Computed values

a free-standing (100) film of 6 cation layers cut from antipolar orthorhombic (Pbca) ZrO2 (indexed on a 10.1 × 5.3 × 5.1 Å cell, with 1 × (3 O replaced by 2 N) on each face per 27 Å² cell) was studied in one-shot HSE06 on r²SCAN+rVV10 orbitals and geometries (remark: not checked against measurements; the k-mesh can miss a band edge), where its ionisation energy (mean of both faces) equals 5.83 eV, its depth of the conduction band minimum below the vacuum level, averaged over both faces equals 2.33 eV and its calculated energy band gap (counting any surface states) equals 3.5 eV.
a free-standing (111) slab of polar orthorhombic (Pca21) HfO$_2$ with 5 cation layers (polar axis: c, in-plane lattice: relaxed, reference area: as cut, adsorbates: none) was studied in one-shot HSE06 on r²SCAN+rVV10 orbitals and geometries (remark: not checked against measurements; the k-mesh can miss a band edge), where its ionization potential of the positively poled surface equals 5.71 eV, its ionization energy of the negative polar surface equals 8.11 eV, its electron affinity E$_{vac}$ − E$_C$ on the side with positive bound polarization charge equals 1.70 eV, its electron affinity (negative polarization face) equals 4.10 eV and its calculated energy band gap (counting any surface states) equals 4.0 eV.
Within r²SCAN+rVV10, an M-phase (P21/c) Hf$_{0.5}$Zr$_{0.5}$O$_2$ ($\bar{1}$11) film with 5 layers of metal ions and vacuum on both sides (cations ordered in alternating Hf and Zr planes, 1 H$_2$O per surface, in-plane cell area 44 Å²) (remark: the same calculation in HSE06 missed its lab check; sensitive to the arrangement of H; the k-mesh can miss a band edge) is found to have an ionization energy from the bulk VBM at the surface with the higher vacuum level of 7.02 eV and an ionisation energy from the bulk band edge (face with the lower vacuum level) of 6.45 eV.